DFT results

Pd3In [P63/mmc], (0001) surface, 6.8 Å film by hybrid DFT (HSE06) => theoretical band gap 0.00 eV
orthorhombic In3Se2 [Fdd2, orthorhombic], (100) surface plane, film thickness 9.1 Å by DFT (r2SCAN) => theoretical band gap 0.00 eV